Computed values

Crystal  Symmetry  Functional  Result
ordered La₃GeTe₁.₅S₀.₅  C2/m  r2SCAN+rVV10  free-carrier plasma frequency 3.05 eV; v_F,rms 5.45 ×10⁵ m/s; electrical resistivity times electron MFP 29.9 ×10⁻¹⁶ Ω m²; minimum plasma energy ħω_p 2.66 eV; largest intraband plasma frequency 3.25 eV; resistivity scaling figure of merit ρλ for the best axis 26.2 ×10⁻¹⁶ Ω m²
Ca₂Ni₃RhGa₄  P4̄m2  r²SCAN  free-carrier plasma frequency 4.38 eV; v_F,rms 5.27 ×10⁵ m/s; electrical resistivity times electron MFP 14.4 ×10⁻¹⁶ Ω m²; minimum plasma energy ħω_p 3.73 eV; largest intraband plasma frequency 4.67 eV; resistivity scaling figure of merit ρλ for the best axis 12.4 ×10⁻¹⁶ Ω m²
WPt₂Ag  P4/mmm  r²SCAN  free-carrier plasma frequency 5.78 eV; v_F,rms 6.97 ×10⁵ m/s; electrical resistivity times electron MFP 11.0 ×10⁻¹⁶ Ω m²; minimum plasma energy ħω_p 5.66 eV; largest intraband plasma frequency 5.85 eV; resistivity scaling figure of merit ρλ for the best axis 10.9 ×10⁻¹⁶ Ω m²
Hf₃Zn₇Al₂  R3̄m  r²SCAN  free-carrier plasma frequency 2.96 eV; v_F,rms 3.89 ×10⁵ m/s; electrical resistivity times electron MFP 24.4 ×10⁻¹⁶ Ω m²; minimum plasma energy ħω_p 2.75 eV; largest intraband plasma frequency 3.06 eV; resistivity scaling figure of merit ρλ for the best axis 22.9 ×10⁻¹⁶ Ω m²
Mo2Rh5Pt  Amm2  r²SCAN  free-carrier plasma frequency 4.10 eV; v_F,rms 3.34 ×10⁵ m/s; electrical resistivity times electron MFP 10.7 ×10⁻¹⁶ Ω m²; minimum plasma energy ħω_p 3.94 eV; largest intraband plasma frequency 4.19 eV; resistivity scaling figure of merit ρλ for the best axis 10.5 ×10⁻¹⁶ Ω m²
TiPdPtGa  F4̄3m  r²SCAN  free-carrier plasma frequency 4.05 eV; v_F,rms 3.62 ×10⁵ m/s; electrical resistivity times electron MFP 11.6 ×10⁻¹⁶ Ω m²
TaMo₂Cr  F4̄3m  r²SCAN  free-carrier plasma frequency 6.31 eV; v_F,rms 6.25 ×10⁵ m/s; electrical resistivity times electron MFP 8.34 ×10⁻¹⁶ Ω m²; spin polarization P of the electric current -13 %
Ba6Pd3Ag  P21/m  r²SCAN  free-carrier plasma frequency 1.48 eV; v_F,rms 2.18 ×10⁵ m/s; electrical resistivity times electron MFP 53.9 ×10⁻¹⁶ Ω m²; minimum plasma energy ħω_p 1.17 eV; largest intraband plasma frequency 1.74 eV; resistivity scaling figure of merit ρλ for the best axis 42.3 ×10⁻¹⁶ Ω m²